With DFT-PBEsol, we obtain for Ca2Sn3O8 [C2/m] a volume per atom of 13.9 Å3/atom. Calculations on MnTiF6 [P-1] with DFT-HSE06 (remark: doubtful) yield an electron band mass of 4.54 m_e. With DFT-PBEsol, we obtain for Zr2CdC [P6_3/mmc] a bulk modulus K of 114 GPa. Experimentally, Fe0.5Ni0.5 (alloy, Fm-3m) has an ordered moment of 2.54 μB (single crystal, for Fe, 300 K, disordered, neutron scattering). With DFT-HSE06, we obtain for L10 NiFe a density of states within about 0.2 eV of the Fermi energy of 0.370 states/eV per atom, a spin polarization near EF of -48.32 % and a maximum local spin moment of 3.037 μB. Calculations on VNi3 [P6_3/mmc] with HISS yield a theoretical band gap of 0.00 eV. With rev-vdW-DF2, we obtain for PSe2 [C2] (remark: doubtful: it relaxed to a cell whose proportions differ from the given one's by over 8%) a volume per atom of 25.0 Å3/atom. With DFT-r2SCAN, we obtain for ScGaNb2O8 [P-1] (+4.5% equibiaxial strain in (010)) a longest Ga–neighbour distance in the first coordination sphere of 2.090 Å and an out-of-plane strain normal to (010) of -3.918 %. With r²SCAN+rVV10, we obtain for foordite (SnNb2O6) a median of the energy distribution of optical transitions of 5.839 eV. With SevenNet-0 (machine-learned potential), we obtain for Pt9LiAg2 [P-3m1] ((0001) in-plane biaxial strain of +1.6%, no out-of-plane cell relaxation) a strain energy per atom of 9.303 meV/atom and an average in-plane stress (tensile positive) of 5.654 GPa. Calculations on Mg2STe [Pmc2_1] with DFT-HSE06 yield a theoretical minimum direct band gap of 3.038 eV. Calculations on Cr2Ru3Ga [P4/mmm] with SevenNet-0 (machine-learned potential) yield a bulk modulus K of 245 GPa. With BEEF-vdW, we obtain for In6GaAs6Sb [R3m] a volume per atom of 30.4 Å3/atom.